DFT results

At the DFT (r2SCAN) level, Cl substituting for O (site 1 of 4) in LaCrO4 (space group P21/c) (1 in 16) shows a lattice constant a of 6.729 Å, a lattice constant b of 7.274 Å, a lattice constant c of 8.597 Å, a mean distance from the doped site to its nearest neighbour of 2.348 Å and a change in volume per atom of 4.204 %. At the optB88-vdW level, Mo₅Ta₃ (space group I4mm, tetragonal) shows a density of states within about 0.4 eV of the Fermi level of 0.542 states/eV per atom. At the DFT-PBEsol level, a lutetium atom occupying a scandium lattice site in Al₃ZnSc₂ (space group R3̄m, rhombohedral) (1 out of 8) shows a substitution energy of 0.07 eV. At the DFT-PBEsol level, TiBaS₄ (space group C2/c, monoclinic) shows a volume of 26.7 Å³/atom.